Calculated properties

PBEsol ΔSCF on r2SCAN+rVV10 geometries predicts that a surface Ru atom (bonded to H and 9 Ru, and to C of the adsorbate; level with the adsorbate-free surface's top heavy atom) beside intact adsorbed Ru(EtCp)2 on bare (0001)-oriented ruthenium surface (coverage 0.99 per nm²) (remark: its lab check passed, but had no case like this; at best metastable, as a reacted form is lower) has a Ru 3d5/2 core-level binding energy (CLBE, Fermi-level reference, aligned to one measured peak) of 279.74 eV and a Ru 3d5/2 chemical shift referenced to the substrate's own Ru 3d5/2 line of -0.25 eV.